Calculated properties

compound  case  functional  remark  result
SiO2(101) (α-cristobalite, 4.9 single silanols/nm²)  band of the bend of OH bonded to Si (mixed with the Si-O stretch of OH bonded to Si; motion of the slab's own bonds; the lower in wavenumber of 2 such; one mode per cell) at the reacting site after the step Y-O-H* + HfCl4 → Y-O-HfCl3* + HCl (earlier: YCp3 binds at O-H and loses Cp as CpH, then H2O replaces the grafted group's Cp with OH, releasing CpH (twice)), in-plane cell area of 1.6 nm²  GGA-PBEsol  not checked against measurements; another conformer than in r2SCAN+rVV10; one OH had gained or lost an atom beforehand, which the equation doesn't show; the product may have lower forms; less sure, as it couples to atoms that were held  IR intensity per cell with the field normal to the surface 110 km/mol
magnesium oxide (MgO)  defect pair of Sc replacing Mg and a missing Mg atom (Sc(Mg)–v(Mg)), charge +2, spin 3/2, about C2v symmetry, nucleus: Mg with 6 O at 2.03 to 2.20 Å, 4.78 Å from the atom with the most spin, mean of 2 alike  DD-PBE0 on HSE06 geometries  the isotropic part lacks core polarization  ²⁵Mg isotropic hyperfine coupling constant 1.37 MHz; ²⁵Mg axial hyperfine parameter b (A∥ = a + 2b) -0.23 MHz
the gas-phase dissociative ionization e⁻ + ZrF4(NCMe) → ZrF4 + MeCN⁺ + 2 e⁻  NCMe: acetonitrile  CCSD(T)//ωB97X-D3(BJ)  not checked against measurements  reaction threshold energy from thermochemistry at 0 K 12.91 eV
amorphous indium gallium oxide with an atomic In:Ga ratio of 1:5  O atom (bonded to 2 In and 2 Ga; 2.49 Å from the defect) at an O vacancy (charge 0; the missing O was bonded to 4 Ga; nearest metals Ga at 1.5 Å, Ga at 2.0 Å, Ga at 2.3 Å, Ga at 2.4 Å and Ga at 3.3 Å)  LAK on r2SCAN geometries  such values missed their lab check; a learned potential made the glass  NQCC C_Q for ¹⁷O -3.19 MHz